Simulation summary

According to MACE-MPA-0 (machine-learned potential), hexagonal yttrium oxide (Y$_2$O$_3$) (P6$_3$/mmc, #194) has a ΔE$_f$ of -3.59 eV per atom. Experiment gives Y2O3 (C-type, Ia-3) a formation enthalpy of -1905 kJ/mol. At the OFR2 level, Hf2Ti3Rh (R-3m) shows a ΔE$_f$ of -0.34 eV per atom. At the SevenNet-0 (machine-learned potential) level, tetragonal AgGeSeF (P4/nmm, #129) shows a ΔE$_f$ of -0.73 eV per atom. According to DFT-PBEsol, cubic Tl$_3$SO$_4$F (P$\bar{4}$3m, #215) has a ΔE$_f$ of -1.38 eV per atom. At the vdW-DF2 level, tetragonal AlZnY$_2$C (P4/mmm, #123) shows a ΔE$_f$ of -0.42 eV per atom. At the RPA@r2SCAN level, tetragonal AuMoHf$_2$ (P4/mmm, #123) shows a ΔE$_f$ of -0.33 eV per atom. According to DFT-r2SCAN, orthorhombic PtRhHf (Imm2, #44) has a ΔE$_f$ of -0.84 eV per atom. At the DFT-r2SCAN level, rhombohedral Ga$_3$AlAs$_3$Bi (R3m, #160) shows a ΔE$_f$ of -0.33 eV per atom. At the SevenNet-0 (machine-learned potential) level, Ga2Al3N3P2 (R3m) shows a ΔE$_f$ of -0.57 eV per atom. At the MS2 level, monoclinic bismuth indate (BiInO$_3$) (Cm, #8) (remark: doubtful: it includes the strain energy of another functional's geometry) shows a ΔE$_f$ of -1.45 eV per atom. At the DFT-r2SCAN level, rhombohedral Cu$_2$NiBa (R$\bar{3}$m, #166) shows a ΔE$_f$ of 0.01 eV per atom. At the DFT-r2SCAN level, tetragonal AlCuMn (P4/nmm, #129) shows a ΔE$_f$ of -0.09 eV per atom. At the MS0 level, LaAu2Ge2 (I4/mmm) shows a ΔE$_f$ of -0.75 eV per atom. At the LAK level, rhombohedral Cu$_3$AuMg$_2$ (R$\bar{3}$m, #166) shows a ΔE$_f$ of -0.17 eV per atom. At the DFT-HSE06 level, monoclinic NbWGeSi$_3$ (Cm, #8) shows a ΔE$_f$ of -0.36 eV per atom. At the PET-OMat-S (machine-learned potential) level, orthorhombic InIr$_2$Y$_2$ (Immm, #71) shows a ΔE$_f$ of -0.78 eV per atom.